DFT-r2SCAN run on Au (gold), diffusion of gold-site ruthenium via gold vacancies, path: the lowest for long-range travel (remark: a rival form or path lies close; the same calculation in PBEsol missed its lab check) finished: ΔVm (> 0 if the migration barrier rises under compression) = 4.1 Å^3, minimum ∂Em/∂ε_biax over orientations, (111) plane, tensile strain positive = -23 meV/%, strain derivative of the migration barrier for biaxial strain in the (111) plane (tensile positive), maximum over orientations = -19 meV/%, lowest (signed) strain coefficient of the migration energy among orientations, under uniaxial tension along [100] = -62 meV/%, highest change in migration barrier per unit tensile strain over all orientations, uniaxial stress along [100] = 27 meV/%